When Y₂LiNaS₄ (space group #1) (Cm ordering) is calculated with DFT-PBEsol (remark: doubtful: it relaxed to a cell whose proportions differ from the given one's by over 8%), the calculated bandgap is 1.57 eV.
When CuO (space group P42/mmc) (at 2 GPa) is calculated with PBE+D3(BJ), the calculated bandgap is 0.00 eV.
When TaReS2Se2 (space group P3m1) is calculated with DFT (LDA), the calculated bandgap is 0.00 eV.
We ran r2SCAN+rVV10 on Ga2SeS (space group P-3m1) and found that its calculated bandgap is 1.71 eV.
When SnSi₄C₃Ge₂ (space group #156) is calculated with optB86b-vdW, the calculated bandgap is 0.00 eV.
When Ti₂ZrBa₃O₉ (space group #25) (at 1.5 GPa) is calculated with DFT-HSE06, the calculated bandgap is 3.62 eV.
When Hf₂SrBaO₆ (space group #123) (at 5 GPa) is calculated with GW (G0W0@PBEsol), the calculated bandgap is 5.28 eV.
When CuBiSbCl (space group P3m1) (on the lattice of CuBiAsCl) is calculated with r2SCAN+D3(BJ), the calculated bandgap is 0.00 eV.